formula  space group  case  functional  remark  result
ZrPdSi  Pnma  (001) surface, ending in Pd over Si  r²SCAN  -  tensile surface stress τ averaged over in-plane directions 1.4 N/m
hexagonal tungsten bronze-type AlF3  -  vacancy on the F sublattice (V(F)), 8g site at (0.22, 0.73, 0.25)  r2SCAN with HSE06 band edges  -  free-to-bound emission linewidth at 300 K (hole capture in charge state 0) 1.08 eV
hexagonal GaN  -  substitutional P impurity at the N site next to a substitutional Cd impurity at the Ga site (P(N)–Cd(Ga))  HSE  Cd_Ga–P_N(+5) can rearrange into a lower defect; Cd_Ga–P_N(+5) may not be converged; Cd_Ga–P_N can rearrange into a lower defect  total spin moment for q = +5 0 μB
Sc2O2S  P63/mmc  S vacancy  r2SCAN with HSE06 band edges  further charges may be stable  no-phonon line energy for hole trapping by the defect in charge state +1 1.66 eV; E_rel (h⁺ capture at q = +1) 0.68 eV; average phonon energy for hole capture in charge state +1 53 meV; lower bound on the HR factor for hole capture at charge +1 12.8; classical energy barrier for hole capture by multiphonon emission at charge +1 0.36 eV; PL band maximum ħω_max for radiative capture of a VBM hole in charge state +1 0.99 eV